DFT results

Task: estimate the r²SCAN result for Fe2Co4Si3Ge in Pmm2, orthorhombic (+1% uniaxial strain along [001]).
Answer: total magnetic moment per atom 0.6 μ_B/atom

Q: What does r²SCAN+rVV10 give for manganese(II) perrhenate in P-3m1, trigonal (+1.5% biaxial strain in the (0001) plane) (remark: not the ground state)?
A: The total magnetic moment per atom is 0.5 μ_B/atom.

Q: What does SOGGA11 give for HfMnIrRh in F-43m, cubic?
A: The total magnetic moment per atom is 1.2 μ_B/atom.

Q: What does HSE03 give for HfVSe3Te in Pm, monoclinic (on the lattice of HfTaSe3Te)?
A: The total magnetic moment per atom is 0.3 μ_B/atom.

Task: estimate the PBEsol result for IrCo4Ni2 in R3m, rhombohedral.
Answer: total magnetic moment per atom 1.1 μ_B/atom

Q: What does PBEsol give for BaSrPbRuO6 in F-43m, cubic (remark: not the ground state)?
A: The total magnetic moment per atom is 0.3 μ_B/atom.

Q: What does PBEsol give for Fe2Pt3Al in Cmmm, orthorhombic (spins alternating (100) planes)?
A: The total magnetic moment per atom is 0.0 μ_B/atom.

Task: estimate the r²SCAN result for manganese selenate in Cmcm, orthorhombic (-0.75% biaxial strain in the (001) plane).
Answer: total magnetic moment per atom 0.8 μ_B/atom

Task: estimate the PBEsol result for K2MnGeF6 in R-3, rhombohedral (-1% biaxial strain in the (0001) plane).
Answer: total magnetic moment per atom 0.5 μ_B/atom

Task: estimate the HISS result for Ti4CoSe8 in C2/m, monoclinic.
Answer: total magnetic moment per atom 0.1 μ_B/atom

Q: What does HSEsol give for Pb2RuTaO6 in P4/mmm, tetragonal (at 10 GPa)?
A: The total magnetic moment per atom is 0.1 μ_B/atom.

Q: What does optB86b-vdW give for CrFe2Ni5 in I4/mmm, tetragonal (-3% biaxial strain in the (001) plane, other dimensions held) (remark: doubtful)?
A: The total magnetic moment per atom is 0.6 μ_B/atom.

Task: estimate the r²SCAN+SOC result for Hf2CrPt in P4/mmm, tetragonal.
Answer: total magnetic moment per atom 0.2 μ_B/atom

Task: estimate the r²SCAN result for Sr2CrNbO6 in C2/m, monoclinic (spins ferromagnetic).
Answer: total magnetic moment per atom 0.3 μ_B/atom

Task: estimate the PBEsol+U+SOC result for RbPrO2 in R-3m.
Answer: total magnetic moment per atom 0.5 μ_B/atom

Experimentally, unstrained Fe (phase not stated) has a saturation moment per atom of 2.22 μB (bulk crystalline).
Task: estimate the r²SCAN result for iron in Fm-3m, cubic (+2.4% shear strain between [001] and [110]).
Answer: total magnetic moment per atom 2.5 μ_B/atom